Computed values

| Compound | Symmetry | Case | Theory | Remark | Lowest Γ-point phonon frequency excluding acoustic modes (imaginary reported as negative) [cm-1] |
|---|---|---|---|---|---|
| triclinic In₂AlGaTe₄ | P1 | - | LDA | - | 22.12 |
| cubic Co₂GaGe | Fm3̄m | ε_biax = +4.5% in the (001) plane | MACE-MPA-0 (machine-learned potential) | - | 106.8 |
| orthorhombic SrN₆ | Fddd | at 5 GPa | PBEsol | - | -37.31 |
| rhombohedral ordered NbGa₀.₅Al₁.₅ | R3̄m | - | PBEsol | - | 89.11 |
| trigonal SbB₃P₂As₂ | P3m1 | same cell size and shape as AlB₃P₂As₂ | SevenNet-l3i5 (machine-learned potential) | doubtful: it relaxed to a cell whose proportions differ from the given one's by over 8% | 17.43 |
| rhombohedral Ca₃MoO₆ | R3̄ | - | HSE06 | - | 111.8 |
| rhombohedral Ga₃AlBP₅ | R3m | - | PBEsol | - | 60.18 |
| orthorhombic MnPt₅ | Cmmm | - | HSE06 | - | 98.39 |
| rhombohedral Y₂PtTe | R3m | - | PET-OMat-S (machine-learned potential) | - | 82.67 |
| tetragonal CoNi₂Cd₃ | P4/mmm | - | r2SCAN | - | 97.85 |
| trigonal BaGe₂ (barium digermanide) | P3̄m1 | - | HSE06 | - | 101.1 |
| monoclinic LuScIn₄S₈ | C2/m | ε_biax = -3% in the (010) plane | PBEsol | - | 48.30 |
| tetragonal Sr₂MnO₂Cl₂ | I4/mmm | - | PBEsol | - | 85.86 |
| monoclinic TaAu₅ | C2/m | - | HSE06 | - | 40.23 |
| orthorhombic CaAg | Cmcm | same cell size and shape as YAg | r2SCAN | - | 83.36 |
| hexagonal LuSH | P6₃/mmc | - | PBEsol | - | 95.18 |